Relaxed structures from a DFT study of these cases:
- an O vacancy with added NH near the interface of SiO2 on Si(001) (model 2)
- an O vacancy near the interface of SiO2 on Si(001) (model 2)

They can include metastable forms and reference structures, such as a clean host or a free molecule. Learned potentials proposed many of the starting structures, and made any amorphous part.

A periodic cell (H7NO83Si167, charge -2), relaxed in r2SCAN:
258
Lattice="12.1738 0 0 0 12.1738 0 0.0833 -0.0539 29.9199" pbc="T T T"
H 12.089 8.18 0.046
Si 9.054 6.955 0.227
Si 7.026 10.761 0.552
Si 4.099 5.253 0.672
O 7.845 7.955 0.656
Si 0.932 0.421 0.825
O 8.568 5.578 0.922
H 3.512 1.254 1.083
Si 10.061 3.026 1.091
O 3.85 6.805 1.053
Si 11.15 7.759 1.102
O 2.043 11.431 1.132
Si 4.901 1.77 1.216
Si 0.019 4.106 1.23
Si 10.912 11.653 1.257
O 2.984 9.111 1.865
Si 7.314 8.855 1.952
Si 6.138 0.066 2.22
Si 8.731 4.599 2.237
Si 1.137 2.342 2.302
Si 4.733 3.767 2.371
Si 3.538 7.664 2.414
Si 9.916 1.165 2.473
Si 12.054 6.078 2.469
Si 10.988 9.668 2.464
Si 2.51 10.572 2.451
Si 6.737 4.279 3.531
Si 5.586 8.013 3.501
Si 7.928 0.671 3.632
Si 9.026 9.197 3.62
Si 4.344 11.509 3.617
Si 2.96 3.008 3.687
Si 1.799 6.687 3.709
Si 10.264 5.472 3.817
Si 0.635 10.23 3.827
Si 11.64 1.823 3.874
Si 6.12 6.135 4.882
Si 3.679 1.173 4.98
Si 7.305 2.488 4.983
Si 9.648 7.36 5.046
Si 4.936 9.722 5.01
Si 8.492 11.004 5.013
Si 2.394 4.846 5.052
Si 0.048 12.115 5.132
Si 10.962 3.67 5.157
Si 1.218 8.441 5.173
Si 4.291 5.492 6.308
Si 1.892 0.573 6.421
Si 5.489 1.839 6.354
Si 9.107 3.039 6.426
Si 7.856 6.706 6.392
Si 11.504 7.892 6.447
Si 3.103 9.106 6.403
Si 6.705 10.369 6.399
Si 10.335 11.545 6.408
Si 0.613 4.277 6.485
Si 6.102 0.018 7.741
Si 4.881 3.672 7.721
Si 3.678 7.279 7.747
Si 9.738 1.204 7.762
Si 1.25 2.405 7.771
Si 8.503 4.881 7.762
Si 12.149 6.097 7.822
Si 7.281 8.537 7.758
Si 10.942 9.736 7.783
Si 2.48 10.93 7.775
Si 7.925 0.586 9.115
Si 11.582 1.786 9.118
Si 3.071 3.044 9.117
Si 6.689 4.258 9.128
Si 1.839 6.724 9.127
Si 5.467 7.926 9.128
Si 9.109 9.124 9.12
Si 0.622 10.344 9.115
Si 4.295 11.576 9.118
Si 10.32 5.468 9.153
Si 3.672 1.208 10.487
Si 7.291 2.394 10.466
Si 10.943 3.609 10.466
Si 2.452 4.881 10.458
Si 6.099 6.11 10.474
Si 9.73 7.324 10.493
Si 1.228 8.549 10.509
Si 4.877 9.763 10.487
Si 8.528 10.949 10.49
Si 12.194 12.14 10.515
Si 9.12 2.968 11.815
Si 0.606 4.258 11.786
Si 4.279 5.488 11.82
Si 6.699 10.373 11.846
Si 1.866 0.56 11.868
Si 5.485 1.798 11.868
Si 7.913 6.741 11.854
Si 11.55 7.954 11.856
Si 3.049 9.19 11.863
Si 10.361 11.507 11.869
Si 1.265 2.441 13.12
Si 8.502 4.833 13.091
Si 12.129 6.084 13.12
Si 3.697 7.34 13.145
Si 9.707 1.137 13.205
Si 4.909 3.669 13.184
Si 7.356 8.612 13.229
Si 10.984 9.727 13.326
Si 2.434 10.946 13.345
Si 6.035 12.13 13.27
Si 11.614 1.786 14.418
Si 10.275 5.447 14.45
Si 1.808 6.741 14.38
Si 3.082 3.046 14.5
Si 6.742 4.279 14.536
Si 5.523 7.959 14.519
Si 7.868 0.528 14.607
Si 9.149 9.17 14.713
Si 0.606 10.349 14.77
Si 4.265 11.502 14.755
Si 10.972 3.594 15.718
Si 2.529 4.98 15.7
Si 6.355 6.209 15.825
Si 7.395 2.454 15.858
Si 9.407 7.116 15.876
Si 12.156 0.154 16.013
Si 3.664 1.289 15.955
Si 1.17 8.35 15.977
Si 4.869 9.575 16.12
Si 8.501 11 16.163
O 7.874 6.655 16.459
Si 0.581 4.478 16.93
Si 4.22 6.031 17.026
Si 11.484 7.293 17.117
Si 5.551 1.995 17.19
Si 9.368 2.637 17.151
Si 10.105 0.312 17.25
Si 1.797 0.928 17.346
Si 3.224 8.222 17.284
Si 6.76 9.96 17.545
O 12.075 5.837 17.604
O 5.265 3.309 18.112
O 6.004 0.845 18.242
H 2.167 11.981 18.249
Si 1.429 3.015 18.509
H 9.684 4.527 18.454
O 11.345 8.079 18.536
N 9.279 3.611 18.62
Si 4.239 4.41 18.703
O 3.001 8.533 18.899
Si 6.031 11.611 19.014
O 2.841 3.65 19.066
O 9.924 10.182 19.178
O 8.846 7.862 19.445
Si 7.288 8.406 19.358
Si 10.501 11.681 19.397
O 6.278 7.122 19.528
Si 10.257 8.66 19.549
O 4.545 11.36 19.633
O 0.426 2.923 19.794
O 12.069 11.693 19.875
O 4.867 4.939 20.105
O 7.946 2.031 20.346
Si 8.955 3.289 20.257
O 7.065 11.748 20.267
Si 2.945 8.334 20.501
H 7.069 9.218 20.581
O 9.657 0.089 20.662
Si 5.38 6.362 20.661
O 2.343 0.036 20.817
Si 8.133 0.549 20.973
O 4.077 7.275 21.005
O 1.45 7.908 20.956
O 10.984 8.677 20.987
Si 3.665 11.271 20.976
O 10.303 2.895 21.084
O 8.282 4.54 21.055
Si 11.899 2.753 21.229
O 3.24 9.74 21.228
Si 0.765 12.109 21.186
Si 12.201 7.911 21.726
O 0.191 1.314 21.801
O 11.712 6.374 21.802
O 6.29 5.993 21.964
O 4.564 11.722 22.235
O 0.181 3.861 22.302
Si 7.335 4.804 22.347
O 0.669 10.972 22.307
H 7.932 0.53 22.426
O 6.601 3.406 22.755
Si 12.014 5.289 22.949
O 0.118 8.624 23.191
O 8.207 5.241 23.649
Si 12.228 10.203 23.568
O 1.135 5.82 23.735
Si 4.599 0.014 23.774
O 4.96 1.582 23.761
O 10.717 10.75 23.789
O 10.797 5.288 23.995
Si 6.114 2.643 24.102
O 3.141 11.918 24.424
Si 9.42 4.79 24.632
O 5.711 11.406 24.631
O 9.54 3.174 24.727
O 7.324 1.848 24.845
O 8.206 10.645 24.756
O 6.322 8.887 24.949
O 0.967 10.49 24.883
O 3.235 5.225 25.004
O 5.597 6.367 24.958
Si 9.727 11.096 25.023
O 5.49 3.757 25.08
O 9.665 0.538 25.229
Si 1.652 5.42 25.197
Si 8.832 1.914 25.449
Si 6.731 10.398 25.35
Si 4.739 5.107 25.502
Si 2.388 10.982 25.499
O 0.973 3.992 25.605
Si 6.052 7.61 25.885
O 3.318 9.714 25.883
O 9.23 5.455 26.099
O 1.297 6.636 26.209
O 10.302 10.174 26.217
O 2.919 2.496 26.56
O 7.394 7.248 26.706
O 0.461 1.568 26.809
Si 1.377 2.93 26.773
O 4.868 7.923 26.94
O 2.153 11.766 26.889
O 8.778 2.236 27.024
O 6.684 10.541 26.977
O 4.723 5.17 27.116
H 3.62 2.654 27.204
Si 8.284 6.029 27.285
Si 3.741 9.015 27.294
O 12.027 8.52 27.491
Si 1.099 7.447 27.603
Si 11.123 9.885 27.572
Si 0.901 0.245 27.674
O 7.296 4.823 27.749
O 11.998 11.227 27.826
O 2.434 8.315 27.937
O 5.427 2.927 28.074
O 1.122 3.714 28.143
O 5.528 0.312 28.242
Si 5.764 4.519 28.157
O 4.427 10.081 28.31
Si 5.853 10.884 28.365
O 9.267 0.155 28.493
Si 8.881 1.728 28.544
O 9.147 6.601 28.529
O 0.922 6.293 28.737
O 10 9.798 28.754
Si 5.865 1.687 29.046
O 1.267 0.755 29.165
O 7.459 1.855 29.293
Si 1.305 4.797 29.313
O 9.897 2.651 29.389
O 5.486 5.142 29.608
Si 9.387 11.102 29.596
O 2.886 4.73 29.728

A periodic cell (H7NO83Si167, charge -2), relaxed in r2SCAN:
258
Lattice="12.1738 0 0 0 12.1738 0 0.0833 -0.0539 29.9199" pbc="T T T"
H 12.126 8.185 0.055
Si 9.075 6.948 0.203
Si 7.029 10.743 0.537
Si 4.123 5.246 0.671
O 7.856 7.925 0.663
Si 0.944 0.404 0.81
O 8.621 5.565 0.912
H 3.533 1.232 1.116
Si 10.072 3.004 1.089
O 3.879 6.8 1.051
Si 11.171 7.753 1.09
O 2.055 11.418 1.134
Si 4.919 1.759 1.219
Si 0.034 4.092 1.224
Si 10.919 11.637 1.251
Si 7.323 8.84 1.94
O 3 9.101 1.873
Si 6.155 0.052 2.209
Si 8.746 4.589 2.226
Si 1.146 2.329 2.295
Si 4.749 3.757 2.371
Si 3.553 7.652 2.409
Si 2.523 10.563 2.45
Si 9.934 1.144 2.477
Si 12.065 6.067 2.462
Si 11.002 9.653 2.463
Si 6.752 4.274 3.53
Si 5.598 8.003 3.503
Si 7.942 0.66 3.629
Si 9.039 9.19 3.617
Si 4.361 11.498 3.611
Si 2.968 3.005 3.679
Si 1.808 6.679 3.697
Si 10.281 5.458 3.817
Si 0.647 10.223 3.823
Si 11.659 1.809 3.873
Si 6.144 6.129 4.892
Si 3.691 1.165 4.974
Si 7.325 2.477 4.983
Si 2.405 4.843 5.045
Si 9.648 7.35 5.04
Si 4.952 9.719 5.013
Si 8.503 10.995 5.015
Si 0.062 12.105 5.13
Si 10.983 3.654 5.154
Si 1.234 8.431 5.164
Si 5.506 1.829 6.344
Si 4.306 5.482 6.301
Si 1.909 0.567 6.417
Si 9.123 3.033 6.426
Si 7.868 6.706 6.403
Si 11.511 7.89 6.428
Si 3.117 9.097 6.396
Si 6.717 10.364 6.404
Si 10.347 11.542 6.404
Si 0.629 4.278 6.476
Si 6.114 0.016 7.742
Si 4.908 3.661 7.703
Si 3.697 7.276 7.738
Si 9.75 1.194 7.766
Si 1.265 2.411 7.762
Si 8.514 4.875 7.764
Si 12.153 6.093 7.813
Si 7.292 8.535 7.765
Si 10.947 9.729 7.779
Si 2.503 10.922 7.77
Si 7.934 0.587 9.127
Si 11.598 1.799 9.111
Si 3.096 3.039 9.094
Si 6.704 4.251 9.127
Si 1.849 6.721 9.108
Si 5.481 7.916 9.129
Si 9.117 9.126 9.127
Si 0.636 10.338 9.102
Si 4.314 11.563 9.123
Si 10.329 5.47 9.154
Si 2.474 4.875 10.429
Si 3.69 1.206 10.475
Si 7.311 2.401 10.48
Si 10.951 3.613 10.47
Si 6.119 6.102 10.477
Si 9.732 7.324 10.49
Si 1.242 8.542 10.493
Si 4.898 9.748 10.501
Si 8.536 10.945 10.507
Si 0.037 12.15 10.485
Si 1.879 0.568 11.847
Si 9.124 3.002 11.849
Si 0.64 4.261 11.752
Si 4.29 5.484 11.809
Si 11.558 7.96 11.832
Si 5.498 1.78 11.862
Si 7.923 6.73 11.864
Si 3.063 9.174 11.863
Si 6.72 10.333 11.88
Si 10.387 11.54 11.851
Si 1.257 2.44 13.102
Si 12.14 6.074 13.074
Si 9.727 1.158 13.214
Si 4.922 3.652 13.157
Si 8.513 4.865 13.154
Si 3.715 7.33 13.155
Si 7.394 8.566 13.278
Si 10.995 9.762 13.286
Si 2.459 10.951 13.323
Si 6.057 12.117 13.267
Si 11.617 1.837 14.444
Si 1.794 6.752 14.355
Si 3.085 3.023 14.459
Si 10.335 5.492 14.459
Si 7.886 0.518 14.603
Si 6.719 4.261 14.553
Si 5.544 7.907 14.559
Si 9.232 9.132 14.707
Si 0.625 10.376 14.726
Si 4.285 11.486 14.749
Si 2.372 4.91 15.634
Si 10.902 3.617 15.764
Si 3.658 1.278 15.937
Si 7.405 2.437 15.862
Si 5.983 6.042 15.93
Si 9.673 7.169 15.909
Si 1.267 8.422 15.95
Si 12.158 0.157 15.983
Si 4.919 9.561 16.132
Si 8.547 10.965 16.127
H 7.949 6.472 16.935
Si 0.514 4.475 16.963
Si 3.914 5.974 17.005
Si 11.657 7.376 17.072
Si 10.112 0.302 17.192
Si 5.54 2.008 17.17
O 6.994 6.305 17.194
Si 1.782 0.935 17.32
Si 9.329 2.666 17.254
Si 3.239 8.261 17.277
Si 6.802 9.982 17.54
O 0.067 5.929 17.602
O 5.203 3.351 18.025
H 2.161 11.979 18.21
O 5.962 0.889 18.264
Si 1.398 3.007 18.529
O 11.398 8.18 18.47
N 9.208 3.408 18.704
Si 4.182 4.409 18.696
O 3.015 8.545 18.894
Si 6.044 11.64 19.006
O 2.82 3.604 19.108
O 9.882 10.179 19.193
Si 10.492 11.674 19.347
O 8.856 7.826 19.357
Si 7.321 8.43 19.357
Si 10.252 8.645 19.483
O 4.557 11.343 19.62
O 6.212 7.272 19.659
O 0.397 2.861 19.799
O 12.062 11.671 19.842
O 4.874 4.977 20.045
Si 8.921 3.257 20.297
O 7.074 11.772 20.251
Si 2.923 8.331 20.495
H 7.247 9.308 20.549
O 9.667 0.148 20.585
O 7.886 2.051 20.726
Si 5.34 6.384 20.689
O 2.33 0.012 20.795
O 1.41 7.947 20.917
O 10.935 8.614 20.947
Si 8.15 0.506 21.043
O 3.985 7.226 21.036
Si 3.663 11.262 20.954
O 8.244 4.55 21.081
Si 11.868 2.732 21.243
O 10.287 2.943 21.186
O 3.255 9.729 21.228
Si 0.747 12.091 21.157
Si 12.166 7.887 21.686
O 0.168 1.279 21.8
O 11.741 6.334 21.776
O 6.224 5.981 22
O 4.554 11.733 22.219
O 0.244 3.825 22.305
O 0.655 10.945 22.28
Si 7.299 4.804 22.351
H 8.019 0.212 22.479
O 6.526 3.44 22.811
Si 12.024 5.25 22.922
O 0.07 8.598 23.16
Si 12.21 10.174 23.532
O 8.171 5.239 23.672
O 1.122 5.801 23.747
Si 4.585 -0.001 23.759
O 4.931 1.568 23.799
O 10.709 10.741 23.785
O 10.79 5.252 23.957
Si 6.083 2.636 24.128
O 3.13 11.88 24.411
Si 9.41 4.778 24.603
O 5.698 11.384 24.619
O 9.525 3.163 24.735
O 8.202 10.614 24.77
O 7.302 1.834 24.859
O 6.306 8.867 24.95
O 0.954 10.441 24.857
O 3.217 5.196 25.045
O 5.582 6.341 24.978
Si 9.72 11.084 25.014
O 9.646 0.522 25.24
O 5.46 3.713 25.159
Si 1.632 5.398 25.201
Si 6.718 10.381 25.336
Si 8.815 1.903 25.44
Si 4.725 5.085 25.527
Si 2.37 10.941 25.471
O 0.957 3.972 25.628
Si 6.047 7.591 25.885
O 3.306 9.682 25.881
O 9.251 5.448 26.085
O 1.28 6.614 26.22
O 10.304 10.17 26.218
O 2.897 2.413 26.578
O 7.396 7.237 26.702
O 0.44 1.548 26.824
Si 1.369 2.901 26.776
O 2.127 11.725 26.865
O 8.766 2.223 27.026
O 4.875 7.913 26.957
O 6.667 10.53 26.971
H 3.628 2.683 27.143
O 4.716 5.168 27.148
Si 8.299 6.019 27.259
Si 3.735 8.995 27.29
O 12.022 8.501 27.506
Si 1.096 7.429 27.604
Si 11.121 9.868 27.566
Si 0.898 0.218 27.664
O 7.311 4.818 27.749
O 2.433 8.293 27.946
O 11.991 11.207 27.857
O 5.446 2.92 28.083
O 1.15 3.687 28.156
Si 5.781 4.513 28.157
O 5.521 0.297 28.261
O 4.411 10.069 28.314
Si 5.837 10.867 28.349
O 9.282 0.146 28.498
Si 8.881 1.716 28.536
O 9.158 6.596 28.514
O 0.928 6.277 28.751
O 9.995 9.777 28.756
Si 5.873 1.676 29.044
O 1.285 0.728 29.156
O 7.466 1.822 29.308
Si 1.323 4.783 29.309
O 9.89 2.641 29.396
O 5.514 5.122 29.622
Si 9.393 11.086 29.584
O 2.898 4.719 29.751

A periodic cell (H7NO83Si167, charge +2), relaxed in r2SCAN:
258
Lattice="12.1738 0 0 0 12.1738 0 0.0833 -0.0539 29.9199" pbc="T T T"
H 12.139 8.182 0.068
Si 9.069 6.946 0.204
Si 7.012 10.747 0.524
Si 4.115 5.25 0.665
O 7.86 7.931 0.682
Si 0.932 0.402 0.813
O 8.609 5.573 0.936
H 3.522 1.23 1.133
Si 10.066 3.001 1.085
O 3.885 6.802 1.074
Si 11.166 7.749 1.085
Si 4.91 1.758 1.21
Si 0.03 4.089 1.206
O 2.037 11.415 1.159
Si 10.903 11.639 1.257
Si 7.311 8.852 1.931
O 2.981 9.092 1.915
Si 6.144 0.049 2.203
Si 8.739 4.584 2.229
Si 1.135 2.328 2.292
Si 4.74 3.755 2.366
Si 3.547 7.644 2.421
Si 9.917 1.141 2.484
Si 12.058 6.058 2.454
Si 10.985 9.645 2.46
Si 2.508 10.561 2.463
Si 6.74 4.264 3.532
Si 5.599 7.995 3.526
Si 7.927 0.654 3.636
Si 9.027 9.184 3.633
Si 4.36 11.496 3.62
Si 2.961 2.996 3.671
Si 1.789 6.657 3.712
Si 10.28 5.449 3.822
Si 0.62 10.217 3.839
Si 11.649 1.81 3.87
Si 6.136 6.115 4.897
Si 3.677 1.158 4.976
Si 7.308 2.471 4.99
Si 9.641 7.339 5.038
Si 4.935 9.708 5.016
Si 8.488 10.989 5.022
Si 2.402 4.821 5.051
Si 0.041 12.1 5.131
Si 10.979 3.649 5.161
Si 1.225 8.417 5.163
Si 5.49 1.821 6.348
Si 4.293 5.47 6.311
Si 1.897 0.56 6.417
Si 9.113 3.026 6.423
Si 7.855 6.695 6.413
Si 11.495 7.879 6.439
Si 3.1 9.087 6.412
Si 6.706 10.357 6.415
Si 10.338 11.533 6.415
Si 0.622 4.262 6.489
Si 6.092 0.006 7.744
Si 4.889 3.65 7.711
Si 3.682 7.26 7.745
Si 9.738 1.188 7.765
Si 1.255 2.389 7.774
Si 8.51 4.865 7.763
Si 12.155 6.082 7.816
Si 7.28 8.524 7.768
Si 10.941 9.716 7.787
Si 2.478 10.909 7.775
Si 7.926 0.574 9.115
Si 11.588 1.767 9.121
Si 3.076 3.031 9.113
Si 6.687 4.239 9.122
Si 1.831 6.714 9.125
Si 5.459 7.911 9.136
Si 9.108 9.115 9.132
Si 0.632 10.323 9.126
Si 4.296 11.562 9.124
Si 10.319 5.455 9.152
Si 2.453 4.87 10.446
Si 3.666 1.194 10.484
Si 7.293 2.384 10.46
Si 10.952 3.592 10.458
Si 6.107 6.093 10.465
Si 9.737 7.309 10.486
Si 1.238 8.525 10.522
Si 4.87 9.745 10.501
Si 8.528 10.937 10.496
Si 12.193 12.118 10.514
Si 9.121 2.949 11.813
Si 0.609 4.24 11.779
Si 4.273 5.482 11.811
Si 7.91 6.726 11.841
Si 1.868 0.555 11.873
Si 5.491 1.772 11.861
Si 11.545 7.943 11.855
Si 3.054 9.178 11.893
Si 6.703 10.356 11.85
Si 10.369 11.485 11.881
Si 1.258 2.432 13.125
Si 4.892 3.645 13.143
Si 8.505 4.828 13.072
Si 12.15 6.071 13.105
Si 9.724 1.123 13.204
Si 3.72 7.319 13.168
Si 7.367 8.583 13.223
Si 10.981 9.704 13.348
Si 6.036 12.116 13.262
Si 2.432 10.942 13.359
Si 11.614 1.781 14.448
Si 10.293 5.405 14.428
Si 1.804 6.734 14.385
Si 3.085 3.021 14.497
Si 6.738 4.224 14.493
Si 7.89 0.491 14.593
Si 5.555 7.971 14.551
Si 9.114 9.169 14.74
Si 0.6 10.361 14.78
Si 4.283 11.498 14.76
Si 10.98 3.596 15.737
Si 2.521 4.957 15.679
Si 7.419 2.423 15.805
Si 6.218 6.105 15.799
Si 9.557 7.115 15.848
Si 12.142 0.147 16.041
Si 3.678 1.278 15.962
Si 1.196 8.366 15.966
Si 4.89 9.586 16.151
Si 8.497 10.996 16.204
O 7.933 6.458 16.581
Si 0.593 4.459 16.97
Si 4.153 6.025 17.052
Si 5.594 2.009 17.193
Si 9.333 2.698 17.231
Si 11.576 7.304 17.159
Si 10.098 0.319 17.278
H 8.129 5.825 17.31
Si 3.227 8.248 17.301
Si 1.808 0.899 17.355
O 12.177 5.861 17.622
Si 6.756 9.989 17.6
O 5.335 3.372 18.035
O 6.028 0.866 18.238
H 2.182 11.931 18.226
Si 1.467 2.978 18.535
N 9.042 3.683 18.528
O 11.347 8.141 18.509
Si 4.277 4.394 18.716
O 2.998 8.543 18.892
O 2.912 3.578 19.024
Si 6.015 11.655 19.065
O 9.861 10.181 19.201
O 8.849 7.835 19.373
Si 7.301 8.406 19.396
Si 10.462 11.672 19.433
O 6.266 7.142 19.524
Si 10.241 8.664 19.554
O 4.511 11.423 19.622
O 0.493 2.913 19.81
O 12.036 11.664 19.868
O 4.888 4.953 20.093
Si 8.879 3.35 20.164
O 7.046 11.777 20.303
O 7.885 2.077 20.429
Si 2.931 8.352 20.511
H 7.134 9.222 20.617
O 9.621 0.124 20.661
Si 5.378 6.379 20.683
O 2.295 0.054 20.794
O 10.287 2.94 20.893
O 1.431 7.933 20.93
Si 8.107 0.599 21.023
O 8.243 4.575 21.043
O 4.061 7.281 20.985
O 10.965 8.656 20.98
Si 3.629 11.311 20.978
Si 11.846 2.757 21.196
O 3.241 9.765 21.203
Si 0.721 12.109 21.189
Si 12.193 7.905 21.729
O 0.097 1.304 21.767
O 11.726 6.365 21.788
O 6.276 6.02 21.979
O 4.53 11.763 22.226
O 0.104 3.839 22.298
O 0.657 10.975 22.31
Si 7.324 4.816 22.354
H 7.927 0.52 22.474
O 6.563 3.437 22.77
Si 11.997 5.279 22.944
O 0.113 8.623 23.184
Si 12.218 10.199 23.573
O 8.202 5.247 23.652
O 1.142 5.776 23.715
Si 4.582 0.029 23.777
O 4.948 1.593 23.778
O 10.707 10.741 23.793
O 10.792 5.315 23.999
Si 6.104 2.654 24.114
O 3.128 11.916 24.429
Si 9.419 4.797 24.628
O 5.699 11.402 24.611
O 9.547 3.182 24.732
O 7.324 1.856 24.838
O 8.2 10.647 24.763
O 6.315 8.883 24.946
O 0.957 10.478 24.888
O 3.225 5.204 25.027
O 5.589 6.36 24.964
Si 9.719 11.1 25.023
O 5.49 3.747 25.124
O 9.663 0.541 25.233
Si 1.64 5.394 25.187
Si 6.718 10.397 25.332
Si 8.832 1.919 25.437
Si 4.733 5.103 25.513
Si 2.381 10.97 25.496
O 0.958 3.971 25.613
Si 6.048 7.607 25.881
O 3.315 9.704 25.88
O 9.233 5.455 26.1
O 1.27 6.614 26.194
O 10.294 10.187 26.23
O 2.903 2.419 26.543
O 7.388 7.25 26.712
O 0.441 1.549 26.827
Si 1.375 2.897 26.757
O 4.871 7.918 26.947
O 2.142 11.738 26.897
O 8.766 2.23 27.025
O 6.66 10.547 26.969
H 3.629 2.663 27.126
O 4.719 5.173 27.135
Si 8.284 6.03 27.27
Si 3.728 8.995 27.283
O 12.014 8.5 27.5
Si 1.089 7.429 27.579
Si 11.123 9.87 27.566
Si 0.895 0.223 27.672
O 7.309 4.824 27.767
O 2.424 8.289 27.929
O 11.993 11.207 27.873
O 5.438 2.926 28.081
O 1.17 3.682 28.145
Si 5.775 4.52 28.15
O 5.495 0.299 28.265
O 4.403 10.06 28.323
Si 5.814 10.872 28.333
O 9.28 0.145 28.499
Si 8.872 1.715 28.53
O 9.15 6.601 28.526
O 0.914 6.278 28.733
O 10.001 9.772 28.767
Si 5.865 1.68 29.03
O 1.27 0.736 29.172
O 7.457 1.809 29.307
Si 1.317 4.789 29.283
O 9.879 2.633 29.406
O 5.501 5.123 29.621
Si 9.387 11.081 29.572
O 2.878 4.734 29.773
